Calculations on a neutral Cu vacancy in SrMgCu2 [P63/mmc] (32-atom cell, from the pure elements) with SG4 (remark: doubtful: it includes the strain energy of another functional's geometry) yield a defect formation energy of 0.42 eV.
With HSE06, we obtain for CoRh3As4P4 [P1] a median energy of the optical transitions of 3.932 eV and an energy of mixing from RhAsP and CoAsP in the P21/c structure of 15.71 meV/atom.
Calculations on MgAgSn [I4/mmm] with mBEEF yield a density of states within about 0.4 eV of the Fermi level of 0.355 states/eV per atom.
With r2SCAN, we obtain for HfPd2In [P4/mmm] a lattice constant a of 3.366 Å and a lattice constant c of 6.390 Å.
With r²SCAN+SOC, we obtain for Mg4AgAu5InHg [P2/m] (remark: doubtful: it includes the strain energy of another functional's geometry) an energy of formation of -0.42 eV/atom.
With PBEsol, we obtain for Ta2Ni3 [P4/nmm] a density of states within about 0.2 eV of the Fermi level of 0.491 states/eV per atom.
With PBEsol, we obtain for RbKAuAs [Ama2] an elastic Debye temperature of 139.6 K.
Calculations on a (010)-oriented film of Ba5ZnIn2 (ca. 7 Å thick, in the ordered crystal's own setting, outermost Ba sites occupied by La) with LDA yield a work function of 2.79 eV.
Calculations on the neutral point defect Rh_{Ni} in TaRhNi4 [F-43m] (relative to the pure elements, supercell of 24 atoms) with MACE-MPA-0 (machine-learned potential) yield a defect formation energy of 0.45 eV.
Calculations on a (010)-oriented La2FeCoCGe2 surface [Cm] (d_slab = 4.0 Å) with PBEsol yield a net moment of 0.11 μB/atom.
Calculations on the neutral point defect Al_{Ga} (site 2 of 3) in In2Ga3Al3N8 [Cm] (relative to the pure elements, supercell of 32 atoms) with HSE06 (remark: doubtful: it includes the strain energy of another functional's geometry) yield a defect formation energy of -1.83 eV.
Calculations on Nb8Ru [I4/mmm] with PET-OMat-S (machine-learned potential) yield a volume of 17.8 Å³/atom.
Calculations on InGa2Al3Sb4P2 [P1] with HSE12s yield a calculated band gap of 1.25 eV.
Calculations on FeW15B8 [Imm2] with PBEsol yield a density of states within about 0.4 eV of the Fermi level of 0.543 states/eV per atom, a spin polarisation near the Fermi level of -6.99 % and a largest spin moment on one atom of 1.193 μB.
Calculations on CaPtZnAl2 [I4mm] with PBEsol yield a density of states within about 0.4 eV of the Fermi level of 0.485 states/eV per atom.
Calculations on the (010) surface of Zr2Ti3RuN6 [C2/m] (4.6 Å film) with r2SCAN yield a density of states within about 0.2 eV of the Fermi level of 0.735 states/eV per atom.
With HSE12s, we obtain for the (11-20) surface of CoPt3 [R-3m] (4.1 Å film) a net moment of 1.05 μB/atom.
With TM, we obtain for YUO4 [I4_1/amd] (remark: doubtful) a density of states within about 0.4 eV of the Fermi level of 0.584 states/eV per atom and a spin polarisation near the Fermi level of 86.96 %.
With MACE-MPA-0 (machine-learned potential), we obtain for a neutral H interstitial in Pa3P4 [I-43d] (28-atom cell, Pa-rich) a defect formation energy of 0.41 eV.
Calculations on the neutral point defect V_{C} (next to 3 Al and 3 Ta) in Al4Ta2C5 [C2/m] (relative to the pure elements, supercell of 33 atoms) with r2SCAN yield a defect formation energy of 1.44 eV.
With r2SCAN, we obtain for CsFe2P2 [I4/mmm] a density of states within about 0.4 eV of the Fermi level of 0.787 states/eV per atom.
With PBEsol, we obtain for Cs5H4Br [C2/m] a lowest optical phonon at the zone centre (negative if imaginary) of 26.82 cm⁻¹.
With PET-OMat-S (machine-learned potential), we obtain for Pd8Sn3 [C2/m] an energy of formation of -0.48 eV/atom.
With r2SCAN, we obtain for the point defect Pd_{Co} in HfCoSi [Pnma] (1 of 8 replaced) a lattice constant a of 6.389 Å, a lattice constant b of 3.812 Å, a lattice constant c of 7.118 Å, a mean distance from the doped site to its 4 nearest neighbours of 2.452 Å and a change in volume per atom of 1.642 %.
With HSE06, we obtain for the neutral point defect Al_{i} in Al3N2As [P3m1] (48 atoms/cell) a density of states within about 0.4 eV of the Fermi level of 0.099 states/eV per atom.
Calculations on the point defect Pd_{Pt} in Pt2Ag [I4/mmm] (1 of 18 replaced) with r²SCAN+SOC yield a density of states within about 0.4 eV of the Fermi level of 0.853 states/eV per atom.
Calculations on the point defect W_{Sc} in Heusler ScCu2Ga (1 of 8 replaced) with rev-vdW-DF2 (remark: doubtful: it includes the strain energy of another functional's geometry) yield a substitution energy of 2.97 eV.
Calculations on a neutral B interstitial in MoSi [P4/nmm] (32-atom cell, Mo-rich) with r²SCAN+SOC yield a defect formation energy of 0.97 eV.
Calculations on VPtSSe3 [Cm] with r²SCAN+D3(BJ) yield a largest spin moment on one atom of 1.245 μB.
Calculations on MnFe3Pt4Ni8 [Pmm2] with PBEsol yield a density of states within about 0.4 eV of the Fermi level of 0.894 states/eV per atom, a spin polarisation near the Fermi level of -35.47 % and a largest spin moment on one atom of 3.358 μB.
With r2SCAN, we obtain for Sc5SnBi4 [I4/m] a volume of 26.8 Å³/atom.
With mBEEF, we obtain for InGaAlSb3 [Pm] a calculated widest gap near the Fermi level of 0.340 eV and a calculated gap between filled and empty levels of 0.340 eV.